[r2SCAN+rVV10] monoclinic C11H13NO [No. 4]: formation enthalpy = -0.16 eV per atom
[r²SCAN] orthorhombic LaIr [No. 62]: ⟨ε2^inter⟩ (800–2500 nm) = 37
[r²SCAN] orthorhombic Mg5Ge2Bi2 [No. 64]: Drude plasma energy ħΩ_p = 3.11 eV, root-mean-square Fermi velocity = 5.73 ×10⁵ m/s, λ × ρ0 = 31.8 ×10⁻¹⁶ Ω m², minimum plasma frequency = 1.92 eV, largest principal value of ωp = 3.71 eV, resistivity × MFP along the best axis = 21.7 ×10⁻¹⁶ Ω m²
[r2SCAN+rVV10 shifted to the HSE06 gap] triclinic BaGa2GeSe6 (BGGSe) [No. 1]: RI at 589 nm (vibration direction 37° from b) = 2.74, 589 nm refractive index along an indicatrix axis inclined at 27° to a = 2.75, n at 589 nm along the indicatrix axis 56° from the crystallographic c axis = 2.87
[r2SCAN+rVV10] triclinic AuN2Te [No. 2]: NN N–N separation = 1.09 angstrom, shortest Au–Te distance = 2.57 angstrom
[r2SCAN+rVV10 shifted to the HSE06 gap] triclinic C25H28O4 [No. 1]: RI at 589 nm (vibration direction 19° from b) = 1.62, 589 nm refractive index along an indicatrix axis inclined at 46° to a = 1.70, 589 nm refractive index along an indicatrix axis inclined at 51° to a = 1.92
[r²SCAN] monoclinic KAuAt4O12 [No. 5]: Vzz at the K nucleus = -2.65 ×10²¹ V/m², EFG asymmetry (K) = 0.20, absolute value of eQV_zz/h at the potassium nucleus = 3.87 MHz, highest NQR transition frequency for K = 1.95 MHz
[r2SCAN + SOC] Mn2FeCo [F-43m]: spin-only magnetisation = 0.99 T